N12-SX predicts that Pt1 Ta3 [Pm3̄n, cubic] (remark: doubtful: the average over energy may be far from the value at the Fermi level itself, and can even change the other way) has a density of states within about 0.4 eV of the Fermi energy of 0.740 states/eV per atom. r2SCAN+D3(BJ) gives H1 Rb1 S1 (010) [P2₁/m, monoclinic] (15.1 Å thick) a γ_surf of 0.29 J/m2.